Formula; System; Method; Remark; Ionization energy [eV]
InTe (indium(II) telluride); 2D sheet, with the lattice vectors of InSe; PBE+D3(BJ); -; 4.78
GeSnSe₄; 2D sheet; LDA; -; 5.91
WMoS₂Se₂; 2D sheet; PBEsol; -; 5.51
Cd₂SSe; 2D sheet; MS2; doubtful; 5.09
Ge₂SbScSe₅; 2D sheet, under an in-plane biaxial strain of +1%; r2SCAN; doubtful; 5.01
MoTe₂ (molybdenum(IV) telluride); 2D sheet; PBEsol; -; 4.90
Bi₃SbTe₆; 2D sheet; r2SCAN; doubtful; 5.50
CaH₂O₂; 2D sheet, with the lattice vectors of CdH₂O₂; r2SCAN; -; 5.18
HfS₂ (hafnium(IV) sulfide); 2D sheet; RPBE; -; 6.62
BiSbSe₃; 2D sheet, under an in-plane biaxial strain of -2%; PBE; -; 5.55
HSnPSe₃; 2D sheet; HSEsol; -; 5.76
HfZrSeS₃O₂; 2D sheet, under an in-plane biaxial strain of -2%; PBE; doubtful; 5.02
WTiMoS6; sheet, +1% uniaxial strain in its plane, at right angles to a shortest lattice vector; optB86b-vdW; -; 6.26
WMoSe₃Te; 2D sheet, uniaxially strained in-plane by +1.5%, normal to a shortest lattice vector; RPBE; doubtful; 5.18
BiScSTe₂; 2D sheet, under an in-plane biaxial strain of +2%; PBEsol; doubtful; 5.97
WMoS₄; 2D sheet; HSE06@PBE; -; 5.99